Calculated properties

We ran HSE06 on the point defect N$_{O}$ in wurtzite zinc oxide (charge +2, spin 1/2, about Cs symmetry, nucleus: Zn with 3 O at 1.95 to 1.96 Å and 1 N at 2.13 Å, 2.13 Å from the atom with the most spin, mean of 2 alike) (remark: this charge is never the stable one; the isotropic part lacks core polarization) and found that its ⁶⁷Zn principal hyperfine coupling constant (smallest in magnitude) is 18.0 MHz, its zinc-67 hyperfine interaction along the principal axis of intermediate coupling strength is 18.9 MHz and its principal component of A(⁶⁷Zn) with the largest absolute value is 32.2 MHz. When the reaction C2H5S* → C2H4 + SH* at a full inhibitor layer of diethyl sulfide (bound by Et2S → C2H5S* + C2H5*; 2.7 per nm²) on bare W(110) surface (A = 1.48 nm² per cell) is calculated with transition-state theory on rev-vdW-DF2//r2SCAN+rVV10 (remark: r2SCAN+rVV10 missed its lab check on layers' densities and losses; a higher saddle may lie on the way; the loss may only thin the layer; with estimated vibrations), the log10 of the net rate per site in s⁻¹ at 150 °C, for this reaction in the absence of competing ones is -2.7, the log10 of the net rate per site in s⁻¹ at 250 °C, for this reaction in the absence of competing ones is 0.4, the log10 of the net rate per site in s⁻¹ at 350 °C, for this reaction in the absence of competing ones is 2.5 and the log10 of the net rate per site in s⁻¹ at 450 °C, for this reaction in the absence of competing ones is 4.0. We ran HSE06 on the point defect Au$_{Hf}$ in monoclinic hafnium oxide (space group P2$_1$/c) (total magnetization (μB): 0 for q = -3, 1 for q = -4) (remark: it has rearranged away from the named sites; one charge is never the lowest (negative U); from an extrapolated curve; such barriers missed their lab check, and real ones can be far lower) and found that its height of the crossing point above the initial-state minimum in the configuration coordinate diagram, electron capture at q = -3 is 0.34 eV and its nonradiative electron capture barrier in the Marcus approximation, charge state -3 before capture is 0.32 eV. When the reaction Mo(C6H6)2 → Mo(C6H6)* + C6H6 at a full inhibitor layer of acetic acid (bound by AcOH + OH* → C2H3O2* + H2O; 5.4 per nm²), less one molecule per cell, on non-crystalline Al$_2$O$_3$ with 7.2 surface OH groups per square nanometer (A = 1.11 nm², P = 10 Pa) is calculated with transition-state theory on optB88-vdW//r2SCAN+rVV10 (remark: not checked against measurements; a lower path may exist; a structure isn't fully relaxed; an unconfirmed saddle; one patch of a glass that a learned potential made; the reference layer relaxed to a lower form; the slab has a lower form; with estimated vibrations), the log10 of the reaction probability per surface collision at 250 °C is -19.2. We ran LAK on r2SCAN geometries on an O atom (bonded to 1 Ga and 2 Zn; to 1 Ga and 3 Zn without the defect; 2.85 Å from the defect) at interstitial H (charge +1; as a hydroxyl; nearest metals Ga at 2.4 Å, Zn at 2.6 Å, Zn at 2.7 Å, Zn at 2.8 Å and Ga at 3.2 Å) in amorphous phase of In-Ga-Zn-O with 1:3:6 cation stoichiometry (remark: such values missed their lab check; a learned potential made the glass) and found that its ¹⁷O quadrupole coupling constant (C_Q) is 4.40 MHz. We ran r2SCAN-D4//ωB97X-D3(BJ) on the gas-phase dissociative electron attachment e⁻ + SnMeCl2 → SnMeCl + Cl⁻ (remark: not checked against measurements) and found that its 0 K thermochemical threshold energy is -0.86 eV. We ran rev-vdW-DF2//r2SCAN+rVV10 on the reaction N-SiH2(NEt2)* + N → N-SiH(NEt2)* + NH (hydrogen abstraction by a radical; following N-H* + SiH2(NEt2)2 → N-SiH2(NEt2)* + HNEt2; the grafted Si is bonded to one NH of the surface) on β-Si3N4(0001) with 6.0 NH2 and 6.0 NH per nm² (1.50 nm² cell) (remark: not checked against measurements; no other adsorption site was searched) and found that its adsorption energy prior to reaction (negative values indicate binding) is -0.16 eV. When an O atom (bonded to 2 In and 1 Zn; 3.46 Å from the defect) at an O vacancy holding one H (charge -1; as H on metal; the missing O was bonded to 2 In and 1 Ga; nearest metals Ga at 1.5 Å, In at 1.7 Å, In at 2.3 Å, Ga at 3.8 Å and In at 3.9 Å) in amorphous In-Ga-Zn oxide (In:Ga:Zn = 2:1:1) is calculated with r2SCAN (remark: not checked against measurements; a learned potential made the glass; metals trap two of the electrons, and in HSE06 such forms are almost never as stable as charge +1; without the cell's charged background, about 0.2 eV higher per unit of positive charge; with the core hole its sign may differ), the initial-state oxygen 1s core-electron binding energy minus its mean value in the film without defects is -0.29 eV and the defect-induced initial-state shift in the O 1s binding energy of the same atom is 0.05 eV.